First-principles data

r2SCAN+rVV10 predicts that co-substituted Sc_Ga–O_N pair at the 180° (21-30) DW in wurtzite-phase GaN (array of kinks spaced 2.5 cells apart on an IDB*, wall moves as the kinks move, defect of charge +1 with its members at (0.333, 0.667, 0) and (-0.333, 0.333, 0) of the non-polar parent cell, wall area 87 Å²/defect) (remark: not checked against measurements; uncorrected for its images' field, which can attract the wall) has an Eb to the domain wall (positive if attractive) of 0.290 eV and a magnitude of the defect energy difference between the two domains of 0.000 eV.
LDA on r2SCAN+rVV10 geometries predicts that a vacant N site at the (21-30)-oriented 180° domain wall in w-GaN (IDB* wall with one kink per 2.5 unit cells, moving by kink propagation, q = +3, wall area per defect 87 Å²) (remark: not checked against measurements; one structure has almost no gap; uncorrected for its images' field, which can attract the wall) has an Eb to the domain wall (positive if attractive) of 0.458 eV and a magnitude of the defect energy difference between the two domains of 0.001 eV.
HSE06 on r2SCAN+rVV10 geometries predicts that a vacant N site at the (10-10)-oriented 180° domain wall in w-AlN (zigzag IDB* wall, defect charge q = +3, A_wall = 93 Å² per defect) (remark: not checked against measurements; uncorrected for its images' field, which can attract the wall) has an Eb to the domain wall (positive if attractive) of 0.535 eV and a magnitude of the defect energy difference between the two domains of 0.000 eV.
HSE06 on r2SCAN+rVV10 geometries gives a vacancy of O at the 180° domain wall on (110) in polar orthorhombic (Pca21) HfO2 (with the tetragonal pattern reversed and the polar layers in register, charge +2, defect at (0.25, 0.75, 0.25) of the non-polar parent's cell, 3-fold O site, one defect per 73 Å² of wall) (remark: not checked against measurements; uncorrected for its images' field, which can attract the wall) an Eb to the domain wall (positive if attractive) of 1.014 eV and a magnitude of the defect energy difference between the two domains of 0.003 eV.
PBEsol on r2SCAN+rVV10 geometries predicts that Al_Hf at the head-to-tail 90° (011) DW in o-Hf0.5Zr0.5O2 (Pca21) (a twin that exchanges b and c, by the operation (a,c,b), cations ordered in planes that alternate along a, charge -1, defect at (0, 0, 0) of the non-polar parent's cell, one defect per 75 Å² of wall) (remark: not checked against measurements; the periodic cell distorts the wall's potential step; the wall slides freely from some places; uncorrected for its images' field, which can attract the wall) has an Eb to the domain wall (positive if attractive) of 0.251 eV.
LDA on r2SCAN+rVV10 geometries predicts that arsenic substituting for nitrogen at the 180-degree domain wall on (21-30) in wurtzite AlN (IDB* wall with one kink per 2.5 unit cells, moving by kink propagation, q = 0, wall area per defect 82 Å²) (remark: not checked against measurements; a deeper place may be missing) has an Eb to the domain wall (positive if attractive) of 0.061 eV.
r2SCAN on r2SCAN+rVV10 geometries gives gallium substituting for zinc at the 180-degree domain wall on (10-10) in wurtzite ZnO (zigzag IDB* wall, defect charge q = +1, A_wall = 101 Å² per defect) (remark: not checked against measurements; uncorrected for its images' field, which can attract the wall) an Eb to the domain wall (positive if attractive) of 0.089 eV and a magnitude of the defect energy difference between the two domains of 0.000 eV.
HSE06 on r2SCAN+rVV10 geometries gives 180° domain wall on (010) in ferroelectric orthorhombic Pca2_1 HfO2 with F substituted for O at the wall (Pbca-like boundary, tetragonal distortion in antiphase, polar layers in registry, net defect charge +1 e, at reduced coordinates (0.25, 0.75, 0.25) of the nonpolar parent phase, 3-fold O site, one defect every 53 Å² of boundary) (remark: not checked against measurements; uncorrected for its images' field, which can attract the wall) an Eb to the domain wall (positive if attractive) of 0.001 eV and a magnitude of the defect energy difference between the two domains of 0.000 eV.
r2SCAN+rVV10 predicts that Cr in place of Al at the 180° domain wall on (10-10) in wurtzite AlN (the zigzag inversion boundary IDB*, charge 0, one defect per 93 Å² of wall) (remark: not checked against measurements) has an Eb to the domain wall (positive if attractive) of 0.236 eV and a magnitude of the defect energy difference between the two domains of 0.000 eV.
HSE06 on r2SCAN+rVV10 geometries gives 180° domain wall on (010) in ferroelectric orthorhombic Pca2_1 HfO2 with Si substituted for Hf at the wall (with the tetragonal pattern reversed and the polar layers in register, which is locally Pbca, at +1% biaxial strain across the polar axis, charge 0, defect at (0, 0, 0) of the non-polar parent's cell, one defect per 53 Å² of wall) (remark: not checked against measurements) an Eb to the domain wall (positive if attractive) of -0.005 eV and a magnitude of the defect energy difference between the two domains of 0.000 eV.
PBEsol on r2SCAN+rVV10 geometries predicts that zinc substituting for gallium at the 180-degree domain wall on (10-10) in wurtzite GaN (zigzag IDB* wall, defect charge q = -1, A_wall = 99 Å² per defect) (remark: not checked against measurements; uncorrected for its images' field, which can attract the wall) has an Eb to the domain wall (positive if attractive) of 0.053 eV and a magnitude of the defect energy difference between the two domains of 0.000 eV.
r2SCAN on r2SCAN+rVV10 geometries predicts that co-substituted B_Al–O_N pair at the 180° (10-10) DW in wurtzite-phase AlN ((10-10) IDB*, defect charge q = +1, sites (0.333, 0.667, 0) and (0.333, 0.667, -0.5) referred to the non-polar parent structure, wall area per defect 93 Å²) (remark: not checked against measurements; uncorrected for its images' field, which can attract the wall) has an Eb to the domain wall (positive if attractive) of 0.000 eV and a magnitude of the defect energy difference between the two domains of 0.633 eV.